We ran r2SCAN on a Zn atom (neighbours O at 1.93, 1.97 and 1.98 Å; nearest metal Ga at 2.93 Å; 1.94 Å from the defect) at an O vacancy (charge +1; the missing O was bonded to 1 In and 2 Zn; nearest metals Zn at 1.9 Å, Zn at 2.0 Å, In at 2.7 Å, Ga at 3.6 Å and Zn at 3.6 Å) in a-InGaZnO4 cooled at a rate of 270 × 10¹² K/s (remark: not checked against measurements; a learned potential made the glass; the isotropic part lacks core polarization; this form is never the stable one in HSE06) and found that its Fermi contact term a_iso for ⁶⁷Zn is 254 MHz, its ⁶⁷Zn HFC tensor principal value of least magnitude is 245 MHz, its principal ⁶⁷Zn hyperfine coupling constant of intermediate magnitude is 247 MHz and its principal ⁶⁷Zn HFCC (largest in magnitude) is 270 MHz.